According to PBE, Ag2LiCl2Br (space group P3m1) (-1.5% biaxial strain in the (0001) plane) has a cell volume per atom of 21.6 Å³ per atom. At the PBEsol level, triclinic O2 Si1 (space group P1) (biaxially strained by -1% in the (001) plane) shows a strain-induced change in total energy of 1.134 meV per atom and a mean in-plane stress σ∥ (positive = tensile) of -0.828 GPa.